Simulation summary

G0W0+BSE run on Cd2BiSbO6 (R-3) finished: reflectance at 589 nm = 17.44 %, refractive index at 589 nm = 2.434
DFT (r2SCAN) run on Mn3B (Pnma), on the lattice of Mn3C finished: reflectance at 589 nm = 65.08 %, refractive index at 589 nm = 4.067, k (589 nm) = 4.573, refractive index at 193 nm = 1.186, k (193 nm) = 2.386
DFT-PBEsol run on PdRuSi2 (P4mm), on the lattice of NiPdSi2 finished: reflectance at 589 nm = 52.20 %, refractive index at 589 nm = 3.959, k (589 nm) = 2.921, refractive index at 193 nm = 2.254, k (193 nm) = 2.380
DFT (r2SCAN) run on Pt3Ni3PdSi2 (I-4m2), at 6 GPa finished: reflectance at 589 nm = 63.06 %, refractive index at 589 nm = 2.625, k (589 nm) = 3.910, refractive index at 193 nm = 1.280, k (193 nm) = 1.695
DD-r2SCANH run on PO2 (Im-3) finished: reflectance at 589 nm = 6.803 %, refractive index at 589 nm = 1.706, k (589 nm) = 0.000, refractive index at 193 nm = 2.137, k (193 nm) = 0.010
DFT-PBEsol run on HfGa12 (Fm-3m) finished: reflectance at 589 nm = 67.38 %, refractive index at 589 nm = 3.192, k (589 nm) = 4.644, refractive index at 193 nm = 0.426, k (193 nm) = 2.068
DFT-PBEsol run on MgLa2CrO6 (R-3), +1.6% biaxial strain in the (0001) plane, other dimensions held finished: reflectance at 589 nm = 18.98 %, refractive index at 589 nm = 2.530, k (589 nm) = 0.173, refractive index at 193 nm = 2.156, k (193 nm) = 1.076
DFT-PBEsol run on Ti2SnO (P63/mmc) finished: reflectance at 589 nm = 50.45 %, refractive index at 589 nm = 2.607, k (589 nm) = 2.834, refractive index at 193 nm = 0.983, k (193 nm) = 2.150
HSE06+BSE run on 2H delafossite silver aluminate, +2.4% biaxial strain in the (11-20) plane finished: reflectance at 589 nm = 18.10 %, refractive index at 589 nm = 2.481
DFT (r2SCAN) run on Ta3W2Mo3 (Pmmm), -1% biaxial strain in the (001) plane finished: reflectance at 589 nm = 54.47 %, refractive index at 589 nm = 3.129, k (589 nm) = 3.231, refractive index at 193 nm = 1.476, k (193 nm) = 3.500
DFT-PBEsol run on Ca2Mg5Si3 (P4mm) finished: reflectance at 589 nm = 57.29 %, refractive index at 589 nm = 3.665, k (589 nm) = 3.545, refractive index at 193 nm = 0.511, k (193 nm) = 1.864
DFT (r2SCAN) run on NbPt (P2/m) finished: reflectance at 589 nm = 59.52 %, refractive index at 589 nm = 3.446, k (589 nm) = 3.779, refractive index at 193 nm = 1.583, k (193 nm) = 2.525
HLE17 run on 2H-WTe2 (P63/mmc), -1.5% uniaxial strain along [11-20] finished: reflectance at 589 nm = 44.07 %, refractive index at 589 nm = 4.274, k (589 nm) = 1.658, refractive index at 193 nm = 1.477, k (193 nm) = 1.732
SCAN run on Pb3SnSe3Te (Amm2) finished: reflectance at 589 nm = 60.17 %, refractive index at 589 nm = 5.807, k (589 nm) = 3.461, refractive index at 193 nm = 0.802, k (193 nm) = 1.318
TASK run on Sn2BiSbTe5 (P1), P1 order with 67% unlike pairs finished: reflectance at 589 nm = 57.45 %, refractive index at 589 nm = 4.029, k (589 nm) = 3.547, refractive index at 193 nm = 0.902, k (193 nm) = 1.212
DFT (r2SCAN) run on tetragonal tungsten monoboride, +4.5% uniaxial strain along [100] finished: reflectance at 589 nm = 61.85 %, refractive index at 589 nm = 3.317, k (589 nm) = 4.018, refractive index at 193 nm = 2.370, k (193 nm) = 2.503
DFT-PBEsol run on Pb3HgTe4 (P4/mmm) finished: reflectance at 589 nm = 66.52 %, refractive index at 589 nm = 4.371, k (589 nm) = 4.835, refractive index at 193 nm = 1.317, k (193 nm) = 1.790
DFT-PBEsol run on rock-salt SnTe (Fm-3m), +1.5% uniaxial strain along [111], other dimensions held finished: reflectance at 589 nm = 72.94 %, refractive index at 589 nm = 3.208, k (589 nm) = 5.452, refractive index at 193 nm = 1.474, k (193 nm) = 2.122; vs lab value: unstrained SnTe (Fm-3m): refractive index 6.5
SCAN run on WGe2 (Pnma) finished: reflectance at 589 nm = 46.70 %, refractive index at 589 nm = 5.023, k (589 nm) = 1.192, refractive index at 193 nm = 2.160, k (193 nm) = 3.736
r2SCAN+D3(BJ) run on FeMgSe (P-3m1) finished: reflectance at 589 nm = 34.71 %, refractive index at 589 nm = 2.251, k (589 nm) = 1.795, refractive index at 193 nm = 1.872, k (193 nm) = 1.447
TM run on Ti3Fe4Ga (P4/mmm) finished: reflectance at 589 nm = 58.73 %, refractive index at 589 nm = 5.206, k (589 nm) = 3.456, refractive index at 193 nm = 1.058, k (193 nm) = 2.308
SOGGA run on Ni2AgSn (Amm2) finished: reflectance at 589 nm = 48.13 %, refractive index at 589 nm = 2.387, k (589 nm) = 2.634, refractive index at 193 nm = 1.441, k (193 nm) = 2.074
r2SCAN+D4 run on ordered HgSe0.75S0.25 (Cc) (remark: doubtful: the cells may differ in a second way, such as a distortion that only some of them made, so their differences needn't come from the stated change) finished: reflectance at 589 nm = 31.73 %
mBEEF run on Ga2B2N3As (P3m1) finished: reflectance at 589 nm = 73.36 %, refractive index at 589 nm = 0.697, k (589 nm) = 2.753, refractive index at 193 nm = 1.459, k (193 nm) = 1.931